Calculated properties

crystal, symmetry, system, method, result
Bi₂Ca₂RbCs, "P4mm, No. 99", 300 K, r2SCAN+rVV10, median free path ℓ of the phonons that carry heat 14 nm; median phonon group velocity (heat-carrying modes) 1.5 km/s; thermal-conductivity-weighted median phonon lifetime 12 ps
GaInZn₂O₅, "P6₃/mmc, No. 194", -, r2SCAN meta-GGA, rms atomic displacement of zinc per Cartesian direction at 298 K 0.081 Å; rms atomic displacement of indium per Cartesian direction at 298 K 0.070 Å; rms atomic displacement of gallium per Cartesian direction at 298 K 0.068 Å; rms atomic displacement of oxygen per Cartesian direction at 298 K 0.078 Å